Computed values

Compound; Space group; Case; Functional; Remark; Result
ordered In0.625Ga0.375Te0.25Se0.75; P1; tin-for-indium substitution (Sn_{In}) (site 1 of 5), 1 of 10 replaced; HSE06+D3(BJ); -; "calculated maximum bandgap in the neighbourhood of the Fermi energy 0.669 eV; calculated E_gap (HOMO-LUMO) 0.000 eV"
MnCo4Ni4(100) slab; I4/mmm; film thickness 11.1 Å; HSE06; -; calculated energy band gap 0.0 eV
YScGa2N4; P2/m; neutral Y vacancy, 32-atom cell, from the pure elements; LDA; doubtful: it includes the strain energy of another functional's geometry; defect formation enthalpy ΔH_f 8.5 eV
Y5RhPd4; P4/mmm; -; MS-B86bl; doubtful: it includes the strain energy of another functional's geometry; enthalpy of formation -0.9 eV atom⁻¹
dinickel boride(111) slab; Fm-3m; film thickness 8.3 Å; PBEsol; -; electronic density of states near the Fermi level (within about 0.2 eV) 0.375 states/eV per atom
BaPt2Ga2; P4/nmm; (100) surface, 6.7 Å film; HSE06; -; work function φ 3.4 eV
CsClF6(11-20) slab; R-3; film thickness 7.9 Å; LDA; -; E_surf 0.2 J/m²
VW5Mo6; Immm; Re substituting for Mo (next to 2 V and 6 W), 1 in 12; PBEsol; doubtful: it relaxed to a cell whose proportions differ from the given one's by over 8%; energy of substitution -0.1 eV
AgAuP2O4; Pm; -; rev-vdW-DF2; -; cell volume per atom 15 Å³/atom
Hf4TiC5; I4/m; -; MACE-MPA-0 (machine-learned potential); -; enthalpy of formation -1.0 eV atom⁻¹
Al2InGa3PAs5; R3; -; HSE06; -; "D_calc 4.665 g/cm³; ⟨d_NN⟩ 2.446 Å; a-axis lattice constant 6.969 Å; lattice constant c 19.89 Å; average distance from In to its 4 nearest neighbors 2.594 Å; average distance from Al to its 4 nearest neighbors 2.437 Å"
Ti2AlC MAX phase; -; zinc-for-titanium substitution (Zn_{Ti}), 1 of 16 replaced; vdW-DF-cx; -; electronic density of states near the Fermi level (within about 0.4 eV) 0.483 states/eV per atom
Zr3InC; C2/m; -; r2SCAN+SOC; -; enthalpy of formation -0.6 eV atom⁻¹
SrCo6S8; R-3; neutral cobalt-site vacancy (V_{Co}), supercell size: 30 atoms; PBEsol; doubtful: the average over energy may be far from the value at the Fermi level itself, and can even change the other way; electronic density of states near the Fermi level (within about 0.4 eV) 0.632 states/eV per atom
Ca4CuNi; Pmn2_1; -; BEEF-vdW; doubtful: it includes the strain energy of another functional's geometry; enthalpy of formation -0.1 eV atom⁻¹
LuF3; Pm-3m; neutral Cu interstitial, 32-atom cell; HSE06; -; "calculated maximum bandgap in the neighbourhood of the Fermi energy 1.851 eV; calculated E_gap (HOMO-LUMO) 1.563 eV; net μ_spin per cell 1 μ_B"